CaSnN2 [Pna21] by DFT (r2SCAN) => formation energy -0.6 eV per atom